| Compound | Case | Functional | Remark | Net spin on the atom (in its Voronoi cell) [electrons] |
|---|---|---|---|---|
| Si | (Siᵢ–In_Si) defect complex, charge 0, spin 1/2, about Cs symmetry, nucleus: Si with 5 Si at 2.33 to 2.56 Å, 2.56 Å from the atom with the most spin, mean of 2 alike | PBEsol on HSE06 geometries | probably depends on the cell's size | 0.023 |